Calculated properties

| crystal | symmetry | method | volume [Å³/atom] |
|---|---|---|---|
| LaY2InN | P4/mmm, tetragonal | PBEsol | 23.2 |